| formula | theory | valence-band offset (SrZnO2 minus CdS) [eV] | conduction-band offset (SrZnO2 minus CdS) [eV] |
|---|---|---|---|
| orthorhombic SrZnO2(101)/hexagonal CdS(10-10) interface | r2SCAN+rVV10 with HSE06 band edges | -0.599 | 1.06 |